DFT results

r²SCAN gives a cadmium dopant on a silicon site (CdSi) in hexagonal pentatitanium trisilicide (1/12 substitution) an energy of substitution of 2.94 eV.
PBEsol+D3(BJ) predicts that a phosphorus dopant on a sulfur site (PS) (5-fold site) in MgLiCsS<sub>2</sub> (No. 12) (1/12 substitution) (remark: doubtful: it includes the strain energy of another functional's geometry) has an energy of substitution of 3.62 eV.
GAM gives Ga substituting for In (next to 4 P) in In3Al3P5Sb (Pm) (1 in 6) (remark: doubtful: it includes the strain energy of another functional's geometry) an energy of substitution of -0.38 eV.
PET-OMAD-S (machine-learned potential) predicts that a silicon dopant on a phosphorus site (SiP) (next to 1 Al and 3 Ga) in Al<sub>3</sub>Ga<sub>2</sub>N<sub>3</sub>P<sub>2</sub> (No. 160) (1/8 substitution) has an energy of substitution of 1.40 eV.
MACE-MPA-0 (machine-learned potential) gives a germanium dopant on an aluminum site (GeAl) (next to 3 Ni and 3 Pd) in Al<sub>2</sub>Ni<sub>3</sub>PdZr<sub>2</sub> (No. 156) (1/8 substitution) an energy of substitution of 0.12 eV.
MACE-MPA-0 (machine-learned potential) predicts that a palladium dopant on a nickel site (PdNi) (next to 4 Fe, 5 Ni and 3 Pt) in Ni<sub>4</sub>Pt<sub>3</sub>Co<sub>2</sub>Fe<sub>3</sub> (No. 6) (1/8 substitution) has an energy of substitution of 0.09 eV.
revTPSS gives a tin dopant on a niobium site (SnNb) in high-temperature tetragonal niobium oxide phosphate (1/4 substitution) (remark: doubtful: it includes the strain energy of another functional's geometry) an energy of substitution of 6.21 eV.
PET-OMat-S (machine-learned potential) predicts that Ge substituting for Ga (site 3 of 4) in InGa4P4As (Imm2) (1 in 12) has an energy of substitution of 1.05 eV.
SG4 gives Pt substituting for Ag (site 3 of 4) in Ag2TeS (P1) (1 in 16) (remark: doubtful: it includes the strain energy of another functional's geometry) an energy of substitution of 0.02 eV.
rVV10 gives a gallium dopant on a hafnium site (GaHf) in 1T-hafnium disulphide (1/9 substitution) an energy of substitution of 4.53 eV.
PET-OMat-S (machine-learned potential) gives a platinum dopant on a molybdenum site (PtMo) (site 2 of 2) in molybdenum mononitride (No. 194) (1/16 substitution) (remark: doubtful) an energy of substitution of 4.26 eV.
mBEEF gives a carbon dopant on a nitrogen site (CN) in AuLi<sub>7</sub>N<sub>2</sub> (No. 65) (1/12 substitution) (remark: doubtful: it includes the strain energy of another functional's geometry) an energy of substitution of 3.80 eV.
HSE gives Cd substituting for Ag in SrMg4AgZn2 (R-3m) (1 in 4) an energy of substitution of 0.24 eV.
BEEF-vdW gives Bi substituting for V (site 2 of 3) in Ba5V5O14 (P-3m1) (1 in 5) an energy of substitution of 3.65 eV.
BEEF-vdW gives an arsenic dopant on a selenium site (AsSe) (site 2 of 3) in Pt<sub>5</sub>Se<sub>6</sub>Te<sub>4</sub> (No. 2) (1/12 substitution) (remark: doubtful: it includes the strain energy of another functional's geometry) an energy of substitution of 0.11 eV.
GGA-PBEsol gives cobalt at a substitutional site (Co<sub>V</sub>) in vanadium metal (No. 229) (1/32 substitution) an energy of substitution of -0.80 eV.
SevenNet-l3i5 (machine-learned potential) gives a bromine dopant on a sulfur site (BrS) (site 1 of 5) in Sn<sub>3</sub>ZrS<sub>5</sub>Te<sub>3</sub> (No. 156) (1/15 substitution) (remark: doubtful: it includes the strain energy of another functional's geometry) an energy of substitution of -0.35 eV.
GGA-PBEsol gives O substituting for S (next to 2 Cu and 2 Ge) in Cu2GeS3 (Imm2) (1 in 15) an energy of substitution of -0.80 eV.
OFR2 predicts that a lead dopant on an arsenic site (PbAs) in PtLaAs (No. 194) (1/12 substitution) (remark: doubtful: it includes the strain energy of another functional's geometry) has an energy of substitution of 1.91 eV.
PET-OMat-S (machine-learned potential) gives a mercury dopant on a gold site (HgAu) in tetra-auricupride (CuAu) (1/16 substitution) an energy of substitution of 0.59 eV.
GGA-PBEsol gives a gold dopant on a silicon site (AuSi) in nickel monosilicide (No. 59) (1/16 substitution) an energy of substitution of 1.36 eV.
GAM predicts that Sb substituting for V in corundum-type V2O3 (R-3c) (1 in 16) (remark: doubtful: it includes the strain energy of another functional's geometry) has an energy of substitution of 3.35 eV.
HSE gives a carbon dopant on a nitrogen site (CN) in dichlorobis(hydrazine)manganese(II) (No. 12) (1/12 substitution) an energy of substitution of 1.16 eV.
HSE06+D3(BJ) gives a bromine dopant on a chlorine site (BrCl) in Hg<sub>3</sub>As<sub>2</sub>Cl<sub>2</sub> (No. 2) (1/10 substitution) an energy of substitution of 0.10 eV.
r²SCAN predicts that Te substituting for Se in TiSn3S6Se2 (C2) (1 in 4) has an energy of substitution of 0.63 eV.
DFT-LDA gives a bismuth dopant on an arsenic site (BiAs) in SC16 gallium(III) arsenide (1/16 substitution) (remark: doubtful: it includes the strain energy of another functional's geometry) an energy of substitution of 0.95 eV.
vdW-DF-cx gives a silver dopant on a magnesium site (AgMg) in BiPdMg<sub>2</sub> (No. 123) (1/16 substitution) (remark: doubtful: it includes the strain energy of another functional's geometry) an energy of substitution of 0.70 eV.
r²SCAN gives a cadmium dopant on an indium site (CdIn) (site 2 of 3) in AlGa<sub>3</sub>In<sub>3</sub>Sb<sub>7</sub> (No. 8) (1/9 substitution) an energy of substitution of 0.53 eV.
GGA-PBEsol gives a tungsten dopant on a titanium site (WTi) in Ti<sub>2</sub>ZrH<sub>4</sub> (No. 227) (1/16 substitution) (remark: doubtful) an energy of substitution of 1.21 eV.
vdW-DF3-opt1 predicts that Sb substituting for Se in Au3VSe4 (P-43m) (1 in 16) has an energy of substitution of 0.71 eV.
r²SCAN predicts that a cesium dopant on a potassium site (CsK) (site 2 of 3) in Cu<sub>2</sub>NaK<sub>3</sub>P<sub>2</sub> (No. 6) (1/12 substitution) has an energy of substitution of 0.50 eV.
GGA-PBEsol gives a scandium dopant on a titanium site (ScTi) (3-fold site) in Al<sub>2</sub>Ti<sub>3</sub>Hf<sub>2</sub>C<sub>3</sub> (No. 166) (1/12 substitution) an energy of substitution of 0.50 eV.